Calculated properties

[HSE06] doubly H-occupied O vacancy in low-density a-InGaZnO4, ρ = 4.75 g cm⁻³ (remark: a learned potential made the glass; not checked against measurements; a larger cell would probably lower r2SCAN's barrier at some sites): SD across sites of the lowest single-hop Ea (2 M–H → M–H + OH, charge state 0) = 0.39 eV